Computed values

GaAuTi$_{2}$ [I4/mmm], no spin
functional: r²SCAN
mass per unit volume: 9.35 g/cm³
crystal binding energy relative to isolated atoms: 4.38 eV atom⁻¹
electronic DOS g(E$_{F}$): 1.019 per eV per atom

TaN$_{2}$ [Immm]
functional: r²SCAN
mass per unit volume: 9.43 g/cm³
signed distance to the hull of all other phases (positive above): 215 meV per atom
crystal binding energy relative to isolated atoms: 6.76 eV atom⁻¹
electronic DOS g(E$_{F}$): 0.06 per eV per atom

BiSi$_{2}$O$_{4}$ [C2]
functional: r2SCAN+rVV10
mass per unit volume: 4.77 g/cm³
signed distance to the hull of all other phases (positive above): 47 meV per atom
crystal binding energy relative to isolated atoms: 5.94 eV atom⁻¹
electronic DOS g(E$_{F}$): 0.02 per eV per atom

Sn$_{3}$GaAs$_{5}$ [P3m1]
functional: r2SCAN+rVV10
mass per unit volume: 6.36 g/cm³
signed distance to the hull of all other phases (positive above): 21 meV per atom
crystal binding energy relative to isolated atoms: 3.33 eV atom⁻¹
electronic DOS g(E$_{F}$): 0.23 per eV per atom